Simulation summary

crystal; symmetry; case; method; remark; ²⁷Al isotropic hyperfine coupling constant [MHz]; ²⁷Al dipolar hyperfine coupling b (A∥ = a_iso + 2b) [MHz]
wurtzite AlN; P63mc; Ge on Al's site next to Hf on Al's site, charge +1, spin 1/2, about C1 symmetry, nucleus: Al with 4 N at 1.88 to 1.90 Å, 5.3 Å from the atom with the most spin; PBEsol on HSE06 geometries; "this charge is never the stable one; the isotropic part lacks core polarization"; 21.1; 0.88
corundum (Al2O3); -; substitutional lanthanum impurity at the aluminum site neighboring a copper interstitial (La(Al)–Cu(i)), charge 0, spin 1/2, about C1 symmetry, nucleus: Al with 6 O at 1.77 to 2.11 Å, 4.08 Å from the atom with the most spin; r2SCAN on HSE06 geometries; "this charge is never the stable one; the isotropic part lacks core polarization"; 33.2; 1.54